With r²SCAN+rVV10, we obtain for Cu(100) [Fm-3m] deposited on AgTcO$_4$(001) [I4$_1$/a] (remark: this method failed a lab check: work of separation) a work of interfacial separation of 1.44 J/m^2.
With dielectric-dependent PBE0, we obtain for a-Sc$_{0.8}$Zr$_{0.2}$O$_{1.6}$ on 4H-SiC (remark: a learned potential made the glass) a calculated energy gap of the insulator of 5.75 eV.